{"formula": "Ba2Ca3Sb4", "sg": "P21/c, monoclinic", "xc": "r2SCAN and r2SCAN+rVV10", "highest longitudinal-optic (LO) polar mode frequency [cm^-1]": 223}
{"formula": "TbBi2O4I", "sg": "P4/mmm, tetragonal", "xc": "r2SCAN", "highest longitudinal-optic (LO) polar mode frequency [cm^-1]": 515}
{"formula": "BiScS3", "sg": "P21/m, monoclinic", "xc": "r2SCAN and r2SCAN+rVV10", "highest longitudinal-optic (LO) polar mode frequency [cm^-1]": 380}
{"formula": "SrAu2(SO4)4", "sg": "Fddd, orthorhombic", "xc": "r2SCAN", "highest longitudinal-optic (LO) polar mode frequency [cm^-1]": 1357}
{"formula": "CsLuW2O8", "sg": "P2/c, monoclinic", "xc": "r2SCAN", "highest longitudinal-optic (LO) polar mode frequency [cm^-1]": 978}
{"formula": "beta-PbO", "sg": "Pbcm", "xc": "r2SCAN and r2SCAN+rVV10", "highest longitudinal-optic (LO) polar mode frequency [cm^-1]": 534}
{"formula": "Sr2ScNbO6", "sg": "C2/m, monoclinic", "xc": "r2SCAN", "highest longitudinal-optic (LO) polar mode frequency [cm^-1]": 754}
{"formula": "Ba3MgRhO6", "sg": "R-3c", "xc": "PBEsol+U", "highest longitudinal-optic (LO) polar mode frequency [cm^-1]": 601}
{"formula": "SrPdIrO6", "sg": "P-31c, trigonal", "xc": "r2SCAN and HSE06", "highest longitudinal-optic (LO) polar mode frequency [cm^-1]": 678}
{"formula": "MgZn2BeO4", "sg": "I-42m, tetragonal", "xc": "r2SCAN", "highest longitudinal-optic (LO) polar mode frequency [cm^-1]": 805}
{"formula": "NaBaSbS3", "sg": "P21/c, monoclinic", "xc": "r2SCAN and r2SCAN+rVV10", "highest longitudinal-optic (LO) polar mode frequency [cm^-1]": 351}
{"formula": "BaW2O6", "sg": "C2/m", "xc": "r2SCAN+U and HSE06", "highest longitudinal-optic (LO) polar mode frequency [cm^-1]": 766}
{"formula": "Sr5Ta4O15", "sg": "P-3c1, trigonal", "xc": "r2SCAN", "highest longitudinal-optic (LO) polar mode frequency [cm^-1]": 876}
{"formula": "1T-titanium disulfide", "sg": "P-3m1, trigonal", "xc": "r2SCAN and r2SCAN+rVV10", "highest longitudinal-optic (LO) polar mode frequency [cm^-1]": 398}
{"formula": "ordered Ba0.75Sr0.25S", "sg": "Cmmm, orthorhombic", "xc": "r2SCAN and r2SCAN+rVV10", "highest longitudinal-optic (LO) polar mode frequency [cm^-1]": 268}
{"formula": "SmCrO3 (samarium chromite)", "sg": "Pnma, orthorhombic", "xc": "r2SCAN+U and HSE06", "highest longitudinal-optic (LO) polar mode frequency [cm^-1]": 716}
{"formula": "Mg3Nb2O8", "sg": "Cmce, orthorhombic", "xc": "r2SCAN", "highest longitudinal-optic (LO) polar mode frequency [cm^-1]": 891}
{"formula": "K3B6O10Cl (KBOC)", "sg": "R3m, rhombohedral", "xc": "r2SCAN", "highest longitudinal-optic (LO) polar mode frequency [cm^-1]": 1439}
{"formula": "MgHfIrAl", "sg": "F-43m, cubic", "xc": "r2SCAN", "highest longitudinal-optic (LO) polar mode frequency [cm^-1]": 343}
{"formula": "Pd3P2S8", "sg": "P-3m1", "xc": "r2SCAN and r2SCAN+rVV10", "highest longitudinal-optic (LO) polar mode frequency [cm^-1]": 749}
{"formula": "Ba2GdMoO6", "sg": "C2/m", "xc": "r2SCAN+U and HSE06", "highest longitudinal-optic (LO) polar mode frequency [cm^-1]": 744}
{"formula": "Ga2Se2S", "sg": "Cc", "xc": "r2SCAN", "highest longitudinal-optic (LO) polar mode frequency [cm^-1]": 367}
{"formula": "RbMnP", "sg": "P4/nmm, tetragonal", "xc": "r2SCAN+rVV10 and HSE06", "highest longitudinal-optic (LO) polar mode frequency [cm^-1]": 318}
{"formula": "Ba2YBiO6", "sg": "C2/m, monoclinic", "xc": "r2SCAN", "highest longitudinal-optic (LO) polar mode frequency [cm^-1]": 654}